DFT results

orthorhombic Cu$_{2}$K$_{3}$O$_{4}$ (Cmcm) was studied in r2SCAN meta-GGA, where its energy above the convex hull equals 0.0 meV per atom, its cohesive energy equals 3.63 eV per atom and its D$_{calc}$ equals 3.46 g/cm³.